Computed values

r2SCAN predicts that orthorhombic CrFeP (Pnma) has a S11 at 0 K of 3.46 1/TPa, a S22 at 0 K of 3.10 1/TPa, a S33 at 0 K of 2.73 1/TPa, a S12 at 0 K of -0.71 1/TPa, a S13 at 0 K of -0.51 1/TPa and a S23 at 0 K of -0.60 1/TPa. r2SCAN+rVV10 gives tetragonal YBi2Cu2O4Se2 (I4/mmm) a S11 + S12 at 0 K of 4.81 1/TPa, a S13 at 0 K of -2.04 1/TPa and a S33 at 0 K of 12.8 1/TPa. r2SCAN gives Ag2CdSiS4 (Pmn21) a S11 at 0 K of 20.9 1/TPa, a S22 at 0 K of 22.8 1/TPa, a S33 at 0 K of 14.5 1/TPa, a S12 at 0 K of -10.3 1/TPa, a S13 at 0 K of -3.07 1/TPa and a S23 at 0 K of -7.26 1/TPa. r2SCAN gives Hf5Si3 (P63/mcm) a S11 + S12 at 0 K of 2.69 1/TPa, a S13 at 0 K of -0.57 1/TPa and a S33 at 0 K of 3.81 1/TPa. r2SCAN gives CaFe2O4-type BaGd2O4 a S11 at 0 K of 7.43 1/TPa, a S22 at 0 K of 5.13 1/TPa, a S33 at 0 K of 6.87 1/TPa, a S12 at 0 K of -1.38 1/TPa, a S13 at 0 K of -2.16 1/TPa and a S23 at 0 K of -1.76 1/TPa. r2SCAN+U gives rhombohedral Mn3WO6 (R-3) a S11 + S12 at 0 K of 4.91 1/TPa, a S13 at 0 K of -2.92 1/TPa and a S33 at 0 K of 9.42 1/TPa. r2SCAN predicts that tetragonal UFe4Al8 (I4/mmm) has a S11 + S12 at 0 K of 3.41 1/TPa, a S13 at 0 K of -0.45 1/TPa and a S33 at 0 K of 3.77 1/TPa. r2SCAN+U gives beta-cobalt sulfate a S11 at 0 K of 7.55 1/TPa, a S22 at 0 K of 10.4 1/TPa, a S33 at 0 K of 11.1 1/TPa, a S12 at 0 K of -2.55 1/TPa, a S13 at 0 K of -3.53 1/TPa and a S23 at 0 K of -2.05 1/TPa. r2SCAN predicts that inverse spinel magnesium indium oxide (P4122) has a S11 + S12 at 0 K of 6.19 1/TPa, a S13 at 0 K of -3.96 1/TPa and a S33 at 0 K of 10.1 1/TPa. r2SCAN+rVV10 gives stannite Cu2CdSiTe4 (I-42m) a S11 + S12 at 0 K of 15.5 1/TPa, a S13 at 0 K of -9.79 1/TPa and a S33 at 0 K of 26.1 1/TPa.